Calculated properties

a-SiO₂ (4.1 OH/nm²), reaction O-H* + HfCpCl3 → O-HfCl3* + CpH (HfCpCl3 = trichloro(cyclopentadienyl)hafnium) at a full inhibitor layer of (dimethylamino)trimethylsilane (bound by SiMe3(NMe2) + H* → SiC3H9* + C2H7N; 2.8 per nm²), 1.45 nm² cell by HSE06-D3(BJ)//r2SCAN+rVV10 (remark: not checked against measurements; a higher saddle may lie on the way; one patch of a glass that a learned potential made; the slab has a lower form) -> E_TS − E(separated reactants) 2.38 eV, activation energy E_a referenced to the adsorbed state 3.04 eV, inhibitor-induced shift in transition-state energy (inhibited minus uninhibited surface, each at its best site) 2.36 eV